Simulation summary

formula & space group & case & experiment & functional & remark & result \\
\hline
Ba$_3$ZrTi$_2$O$_9$ & Amm2 & - & - & PBE & - & volume 14 Å³/atom \\
AlB$_3$N$_4$ & Pmm2 & - & - & PBE+D3(BJ) & - & volume 10 Å³/atom \\
Ag$_2$CuAl & P4/mmm & at 16 GPa & - & AM05 & - & density of states within about 0.2 eV of the Fermi level 0.269 states/eV per atom \\
Ga$_3$NAs$_2$ & P3m1 & - & - & LDA & doubtful: it includes the strain energy of another functional's geometry & formation energy -0.2 eV/atom \\
NaCl-type CeP & - & - & density 5.56 g/cm³ (X-ray), a = 5.91 Å (B1) & PBEsol & - & density 6.100 g/cm³; mean distance to the nearest neighbour 2.856 Å; lattice constant a 5.711 Å; mean distance from the P site to its 6 nearest neighbours 2.856 Å \\
ZnS & F$\bar{4}$3m & at 12 GPa & - & PBE+D3(BJ) & doubtful: it includes the strain energy of another functional's geometry & enthalpy relative to the R3m structure -1.94 meV/atom \\
AgSbS$_2$ & R$\bar{3}$ & - & AgSbS2 (miargyrite, C2/c): density 5.29 g/cm³ (X-ray density from unit cell) & PBEsol & - & density 5.614 g/cm³; mean distance to the nearest neighbour 2.487 Å; lattice constant a 14.15 Å; lattice constant c 9.018 Å; mean distance from the Sb site to its 3 nearest neighbours 2.497 Å \\
beta-SnS & Cmcm & - & SnS (Pnma): formation enthalpy -100 kJ/mol (298 K) & r²SCAN & doubtful: it includes the strain energy of another functional's geometry & formation energy -0.5 eV/atom \\
InGa5N6 & P3m1 & +3% biaxial strain in the (0001) plane & - & r²SCAN & - & mean electron effective mass 0.13 m_e \\
CsInP$_2$S$_6$ & Imm2 & - & - & mBJ & - & mean electron effective mass 1.00 m_e \\
BaCr$_2$Sb$_2$S & P4/mmm & - & - & PET-OMat-S (machine-learned potential) & - & lowest optical phonon at the zone centre (negative if imaginary) 26.69 cm⁻¹ \\
LiCo$_2$ & P6$_3$/mmc & spins ferromagnetic & - & LDA & - & density of states within about 0.4 eV of the Fermi level 1.008 states/eV per atom; spin polarisation near the Fermi level -56.52 %; largest spin moment on one atom 1.592 μB \\